Computed values

DFT-PBEsol predicts that ThCu₂Ge₂ (I4/mmm) has a lowest Γ-point phonon frequency excluding acoustic modes (imaginary reported as negative) of -43.58 1/cm.

PBE+U predicts that Co₂HfO₄ (P4₁) has a V/N of 11.9 Å³ per atom.

DFT-r2SCAN gives actinium dihydride (AcH₂) (Fm-3m) (under uniaxial strain of -2.25% in the [111] direction, other dimensions fixed) a lowest Γ-point phonon frequency excluding acoustic modes (imaginary reported as negative) of 799.0 1/cm.

DFT-PBEsol gives Ag6InSn (P4/mmm) a V/N of 18.0 Å³ per atom.